Simulation summary

* densified form of amorphous SiO₂, reaction Si-O + NH3 → Si-NH2 + H-O of one molecule with one Si-O bond, site-averaged over 3 representative bonds: rev-vdW-DF2 on r2SCAN+rVV10 geometries (remark: barely checked against measurements; the glass is a bond-switching model; probably about 0.2 eV too low, to judge by coupled cluster on molecules; at some sites the attacked bond doesn't fully break; at some sites a higher saddle may lie on the way; at some sites it includes the molecule's move from another atom, where it may react more easily) Ea (from the molecule's lowest state next to the bond) 1.94 eV